crystal	case	theory	remark	result
clean monoclinic ZrO2(-111) slab	O atom (bonded to O and 2 Zr of the surface) of adsorbed atomic O, coverage 0.75 per nm²	r2SCAN ΔSCF on r2SCAN+rVV10 geometries	its lab check passed, but had no case like this; less sure, as electrons probably drifted into a level that the hole pulls down	O 1s core-level binding energy (CLBE, from the surface's pre-adsorption vacuum level, aligned to one measured peak) 537.50 eV; O 1s relative binding energy (substrate line set to zero) 2.35 eV; final-state term of ΔE_B(O 1s) relative to the substrate peak 0.36 eV
clean Ta(110)	O atom (bonded to C, and to 2 Ta of the surface) of intact adsorbed hexafluoroacetylacetone (enol), coverage 0.81 per nm²	PBEsol ΔSCF on r2SCAN+rVV10 geometries	its lab check passed, but had no case like this	O 1s core-level binding energy (CLBE, Fermi-level reference, aligned to one measured peak) 532.07 eV
hydroxyl-covered wurtzite-type ZnO(0001) bearing 5.6 bridge-bonded OH groups per square nanometer	surface O atom (bonded to H and Zn, and to Al of the adsorbate; donating an H bond to O; 0.5 Å above the adsorbate-free surface's top heavy atom) beside the adsorbed product of the step O-H* + AlMe2(OiPr) → O-AlMe(OiPr)* + CH4, coverage 0.92 per nm²	HSE06 ΔSCF on r2SCAN+rVV10 geometries	its lab check passed, but had no case like this; the slab has an unscreened polarization field; the slab's own field lowers the top's lines by roughly 0.2 eV against the substrate's; the product may have lower forms	O 1s core-level binding energy (CLBE, from the surface's pre-adsorption vacuum level, aligned to one measured peak) 534.33 eV; O 1s relative binding energy (substrate line set to zero) 1.21 eV
(001) facet of monoclinic-phase HfO2, fluorinated to 7.6 bridging F per nm²	O atom (bonded to H and C; donating an H bond to O) of intact adsorbed hexafluoroacetylacetone (enol), coverage 0.95 per nm²	PBEsol ΔSCF on r2SCAN+rVV10 geometries	its lab check passed, but had no case like this; one of several forms of this termination; the surface is metastable, as it has a lower form; at best metastable, as a reacted form is lower	O 1s core-level binding energy (CLBE, from the surface's pre-adsorption vacuum level, aligned to one measured peak) 539.07 eV; O 1s relative binding energy (substrate line set to zero) 2.55 eV
TiN(001)/a-SiO2/TiN(001) stack with 1.7 extra O atoms per nm²	O atom (bonded to 2 Si at 1.61 to 1.66 Å with an angle of 138°; 2.4 Å from the defect's centre; 3.7 Å into the amorphous SiO2 from the electrode's outer plane) at an O vacancy (1.9 Å into the amorphous SiO2 from the electrode's outer plane) in a stack	r2SCAN ΔSCF	atoms' shifts narrowly missed their lab check; one small model of the interface; the oxide's binding energies are probably too high	O 1s XPS peak position in binding energy (E_F = 0, calibrated to one measured peak) 531.75 eV
clean MgO(100) surface	surface O atom (bonded to Mg, and to C of the adsorbate; 2.2 Å above the adsorbate-free surface's top heavy atom) beside reacted hexafluorobutadiene (split into C4F5 (on Mg and O) and F (on Mg)), coverage 0.71 per nm²	HSE06 ΔSCF on r2SCAN+rVV10 geometries	its lab check passed, but had no case like this; other products may be lower	O 1s core-level binding energy (CLBE, from the surface's pre-adsorption vacuum level, aligned to one measured peak) 536.10 eV; O 1s relative binding energy (substrate line set to zero) 2.41 eV
silanol-terminated SiO2 (α-cristobalite, (101) face) with 4.9 single ≡Si–OH sites per nm²	O atom (in C3H9O4Si; bonded to 2 O) of the adsorbed product of the step O-SiHMe(OEt)* + O3 → O-SiMe(OEt)(OOOH)* (earlier: SiHMe(OEt)2 binds at O-H and loses OEt as EtOH), coverage 0.61 per nm²	PBEsol ΔSCF on r2SCAN+rVV10 geometries	its lab check passed, but had no case like this; the product may have lower forms; less sure, as electrons probably drifted into a level that the hole pulls down	O 1s core-level binding energy (CLBE, from the surface's pre-adsorption vacuum level, aligned to one measured peak) 541.09 eV; O 1s relative binding energy (substrate line set to zero) 3.15 eV
uncovered (111) face of Y2O3 in its bixbyite form	surface O atom (bonded to 3 Y, and to Si of the adsorbate; 0.2 Å above the adsorbate-free surface's top heavy atom) beside reacted SiMe3Cl (split into C3H9Si (on O and Y) and Cl (on Y)), coverage 0.52 per nm²	PBEsol ΔSCF on r2SCAN+rVV10 geometries	its lab check passed, but had no case like this; other products may be lower	O 1s core-level binding energy (CLBE, from the surface's pre-adsorption vacuum level, aligned to one measured peak) 535.76 eV; O 1s relative binding energy (substrate line set to zero) 1.71 eV
hydroxylated α-Al2O3(0001), with 15.3 bridging OH per nm²	surface O atom (bonded to H and 2 Al, and to Ta of the adsorbate; donating 2 H bonds to O; level with the adsorbate-free surface's top heavy atom) beside the adsorbed product of the step O-H* + O-TaCl4* → (O)2TaCl3* + HCl (earlier: TaCl5 binds at O-H and loses Cl as HCl), coverage 0.73 per nm²	HSE06 ΔSCF on r2SCAN+rVV10 geometries	its lab check passed, but had no case like this; the product may have lower forms	O 1s core-level binding energy (CLBE, from the surface's pre-adsorption vacuum level, aligned to one measured peak) 536.18 eV; O 1s relative binding energy (substrate line set to zero) 2.03 eV
hydroxylated hexagonal La2O3(0001), with 10.0 OH per nm²	O atom (bonded to H and C, and to La of the surface; donating an H bond to O) of intact adsorbed acetylacetone (enol), coverage 0.83 per nm²	r2SCAN ΔSCF on r2SCAN+rVV10 geometries	its lab check passed, but had no case like this; one of several forms of this termination; the surface is metastable, as it has a lower form; at best metastable, as a reacted form is lower; a bond of the surface opens; a little less sure, as it converged slowly	O 1s core-level binding energy (CLBE, from the surface's pre-adsorption vacuum level, aligned to one measured peak) 535.63 eV
amorphous HfO2 sandwiched between Ti3AlC(001) electrodes	O atom (bonded to 1 Ti at 2.04 Å and 2 Hf at 2.04 to 2.08 Å; 2.4 Å from the defect's centre; 2.2 Å into the amorphous HfO2 from the electrode's outer plane) at interstitial H (0.9 Å outside the electrode's outer plane) in a stack	r2SCAN ΔSCF	atoms' shifts narrowly missed their lab check; one small model of the interface; the stack's own moments are left out; the oxide's binding energies are probably too high	O 1s XPS peak position in binding energy (E_F = 0, calibrated to one measured peak) 531.08 eV
NH/TiN(111) (1 ML, bulk-continuation N sites)	O atom (bonded to Ru, and to Ti of the surface; one of 2 alike) of intact adsorbed RuO4, coverage 1.08 per nm²	r2SCAN ΔSCF on r2SCAN+rVV10 geometries	its lab check passed, but had no case like this; an idealized termination; a bond of the surface opens	O 1s core-level binding energy (CLBE, Fermi-level reference, aligned to one measured peak) 529.60 eV
amorphous Si2N2O with 1.7 NH2, 3.4 OH and 3.4 NH per nm²	O atom (in C2HF3O2; bonded to C, and to Si of the surface) of reacted CF3COOH (inserted into a surface Si-N bond), coverage 0.85 per nm²	PBEsol ΔSCF on r2SCAN+rVV10 geometries	its lab check passed, but had no case like this; one small patch, and a learned potential made the glass; the surface is metastable, as it has a lower form; other products may be lower	O 1s core-level binding energy (CLBE, from the surface's pre-adsorption vacuum level, aligned to one measured peak) 537.53 eV; O 1s relative binding energy (substrate line set to zero) 1.18 eV
clean Ir(111)	O atom (in CO; bonded to C) of the adsorbed product of the step CCTBA → CO* + C11H10Co2O5* (CCTBA dissociates at its Co-C bond), coverage 0.98 per nm²	r2SCAN ΔSCF on r2SCAN+rVV10 geometries	its lab check passed, but had no case like this; the product may have lower forms	O 1s core-level binding energy (CLBE, Fermi-level reference, aligned to one measured peak) 530.05 eV
AlN(10-10), with one OH on each top Al and one H on each top N	O atom (bonded to Mo; one of 2 alike) of intact adsorbed MoO2Cl2, coverage 1.08 per nm²	HSE06 ΔSCF on r2SCAN+rVV10 geometries	its lab check passed, but had no case like this; the surface is metastable, as it has a lower form	O 1s core-level binding energy (CLBE, from the surface's pre-adsorption vacuum level, aligned to one measured peak) 535.83 eV
bare Pd(111)	O atom (in OH; bonded to H, and to Pd of the surface; accepting an H bond from O) of reacted H2O2 (split into 2 × OH (on Pd)), coverage 0.95 per nm²	RPBE ΔSCF on r2SCAN+rVV10 geometries	other products may be lower	O 1s core-level binding energy (CLBE, Fermi-level reference, aligned to one measured peak) 529.55 eV
clean InP(110) surface	O atom (in H2O; bonded to 2 H, and to In of the surface; donating an H bond to O) of reacted H2O2 (split into O (on P) and H2O (on In)), coverage 0.68 per nm²	r2SCAN ΔSCF on r2SCAN+rVV10 geometries	its lab check passed, but had no case like this; other products may be lower	O 1s core-level binding energy (CLBE, from the surface's pre-adsorption vacuum level, aligned to one measured peak) 537.60 eV
bare In0.5Ga0.5As(110)	O atom (bonded to O, and to Ga of the surface) of intact adsorbed O3, coverage 0.69 per nm²	HSE06 ΔSCF on r2SCAN+rVV10 geometries	its lab check passed, but had no case like this; the alloy is an ordered stand-in; at best metastable, as a reacted form is lower; less sure, as electrons probably drifted into a level that the hole pulls down	O 1s core-level binding energy (CLBE, from the surface's pre-adsorption vacuum level, aligned to one measured peak) 535.70 eV
Mo(110)/a-Al2O3/Mo(110) stack with 6.2 extra O atoms per nm²	O atom (bonded to 3 Al at 1.76 to 2.01 Å; 3.5 Å from the defect's centre; 3.5 Å into the amorphous Al2O3 from the electrode's outer plane) at La on Al's site (2.4 Å into the amorphous Al2O3 from the electrode's outer plane) in a stack	r2SCAN ΔSCF	atoms' shifts narrowly missed their lab check; one small model of the interface; the stack has a lower, rebuilt form; the oxide's binding energies are probably too high	O 1s XPS peak position in binding energy (E_F = 0, calibrated to one measured peak) 531.89 eV
OH-terminated amorphous InGaZnO4 (6.9 OH nm⁻²)	surface O atom (bonded to Ga, and to W of the adsorbate; 0.2 Å below the adsorbate-free surface's top heavy atom; one of 2 alike) beside the adsorbed product of the step O-H* + O-WF5* → (O)2WF4* + HF (earlier: WF6 binds at O-H and loses F as HF), coverage 0.86 per nm²	PBEsol ΔSCF on r2SCAN+rVV10 geometries	its lab check passed, but had no case like this; one small patch, and a learned potential made the glass; the surface is metastable, as it has a lower form; the product may have lower forms	O 1s core-level binding energy (CLBE, from the surface's pre-adsorption vacuum level, aligned to one measured peak) 536.59 eV; O 1s relative binding energy (substrate line set to zero) 1.95 eV
bare, unpassivated (001) surface of the C54 polymorph of TiSi2	O atom (bonded to C and Ti, and to Ti of the surface; one of 2 alike) of intact adsorbed Ti(OiPr)4, coverage 0.64 per nm²	RPBE ΔSCF on r2SCAN+rVV10 geometries	its lab check passed, but had no case like this; the thin slab distorts; the surface is metastable, as it has a lower form	O 1s core-level binding energy (CLBE, Fermi-level reference, aligned to one measured peak) 531.25 eV
hydroxylated (010) surface of β-Ga2O3 with OH densities of 5.8 nm⁻² (terminal) and 5.8 nm⁻² (bridging)	surface O atom (bonded to 2 Ga, and to Ti of the adsorbate; 1.8 Å below the adsorbate-free surface's top heavy atom) beside the adsorbed product of the step O-H* + TiCl4 → O-TiCl3* + HCl, coverage 0.73 per nm²	HSE06 ΔSCF on r2SCAN+rVV10 geometries	its lab check passed, but had no case like this; the product may have lower forms	O 1s core-level binding energy (CLBE, from the surface's pre-adsorption vacuum level, aligned to one measured peak) 536.03 eV; O 1s relative binding energy (substrate line set to zero) 0.27 eV
uncovered (111) face of In2O3 in its bixbyite form	O atom (in CHO2; bonded to C, and to In of the surface; one of 2 alike) of reacted HCOOH (split into CHO2 (on In) and H (on O)), coverage 0.56 per nm²	PBEsol ΔSCF on r2SCAN+rVV10 geometries	other products may be lower	O 1s core-level binding energy (CLBE, from the surface's pre-adsorption vacuum level, aligned to one measured peak) 537.31 eV; O 1s relative binding energy (substrate line set to zero) 2.20 eV
clean hexagonal 4H-SiC(11-20)	O atom (in C2H5O; bonded to C, and to Si of the surface) of reacted EtOH (split into C2H5O (on Si) and H (on C)), coverage 0.93 per nm²	HSE06 ΔSCF on r2SCAN+rVV10 geometries	other products may be lower	O 1s core-level binding energy (CLBE, from the surface's pre-adsorption vacuum level, aligned to one measured peak) 536.43 eV
W(110)/a-Al2O3/W(110) stack with 6.2 extra O atoms per nm²	O atom (bonded to 3 Al at 1.70 to 1.86 Å; 2.7 Å from the defect's centre; 3.3 Å into the amorphous Al2O3 from the electrode's outer plane) at interstitial O (1.4 Å outside the electrode's outer plane) in a stack	LAK ΔSCF on r2SCAN geometries	atoms' shifts narrowly missed their lab check; one small model of the interface; the stack has a lower, rebuilt form; the oxide's binding energies are probably too high	O 1s XPS peak position in binding energy (E_F = 0, calibrated to one measured peak) 531.78 eV
W(110)/m-HfO2(010)/W(110) stack with 5.6 extra O atoms per nm²	O atom (bonded to 2 W at 2.04 to 2.11 Å and 1 Hf at 2.05 Å; 3.6 Å from the defect's centre; 1.6 Å into the monoclinic HfO2(010) from the electrode's outer plane) at H on O's site (1.8 Å into the monoclinic HfO2(010) from the electrode's outer plane) in a stack	r2SCAN ΔSCF	atoms' shifts narrowly missed their lab check; one small model of the interface; includes a wider rearrangement of the stack; the oxide's binding energies are probably too high	O 1s XPS peak position in binding energy (E_F = 0, calibrated to one measured peak) 530.30 eV
Ru(0001), with a quarter layer of O in hcp hollows (2×2)	O atom (in C13H17HfO; bonded to C and Hf) of reacted Hf(MeCp)2Me(OMe) (split into C13H17HfO (on O) and CH3 (on Ru)), coverage 0.57 per nm²	r2SCAN ΔSCF on r2SCAN+rVV10 geometries	its lab check passed, but had no case like this; other products may be lower	O 1s core-level binding energy (CLBE, Fermi-level reference, aligned to one measured peak) 530.95 eV
hydroxylated anatase TiO2(001), with 4.7 terminal OH per nm²	surface O atom (bonded to Ti, and to Si of the adsorbate; 0.4 Å above the adsorbate-free surface's top heavy atom) beside reacted SiH2I2 (split into H2ISi (on O) and I (on Ti)), coverage 0.78 per nm²	r2SCAN ΔSCF on r2SCAN+rVV10 geometries	its lab check passed, but had no case like this; the real surface's full reconstruction is left out; other products may be lower	O 1s core-level binding energy (CLBE, from the surface's pre-adsorption vacuum level, aligned to one measured peak) 536.08 eV; O 1s relative binding energy (substrate line set to zero) 0.43 eV; ΔBE_initial(O 1s) vs. substrate peak -0.44 eV; final-state term of ΔE_B(O 1s) relative to the substrate peak 0.87 eV
hydroxylated rutile-phase SnO2(110) with 4.7 on-top OH and 4.7 bridging OH per square nanometre	surface O atom (bonded to 2 Sn, and to Ga of the adsorbate; 0.7 Å below the adsorbate-free surface's top heavy atom) beside the adsorbed product of the step O-H* + GaEt3 → O-GaEt2* + C2H6, coverage 0.78 per nm²	PBEsol ΔSCF on r2SCAN+rVV10 geometries	its lab check passed, but had no case like this; the product may have lower forms	O 1s core-level binding energy (CLBE, from the surface's pre-adsorption vacuum level, aligned to one measured peak) 535.99 eV; O 1s relative binding energy (substrate line set to zero) 0.05 eV
Si(100)-(2×1), with one NH2 and one H on each dimer, and every NH2 on the same side of the row	O atom (bonded to 2 Si of the surface; O-surface Si 1.63 to 1.71 Å) of reacted RuO4 (split into ORu (on Si) and 3 × O (on Si)), coverage 0.85 per nm²	PBEsol ΔSCF on r2SCAN+rVV10 geometries	its lab check passed, but had no case like this; other products may be lower	O 1s core-level binding energy (CLBE, from the surface's pre-adsorption vacuum level, aligned to one measured peak) 535.04 eV
bare β-Si3N4 (0001) surface	O atom (in C3H7O; bonded to C, and to Si of the surface) of reacted iPrOH (split into C3H7O (on Si) and H (on N)), coverage 0.67 per nm²	PBEsol ΔSCF on r2SCAN+rVV10 geometries	its lab check passed, but had no case like this; the surface is metastable, as it has a lower form; other products may be lower	O 1s core-level binding energy (CLBE, from the surface's pre-adsorption vacuum level, aligned to one measured peak) 537.10 eV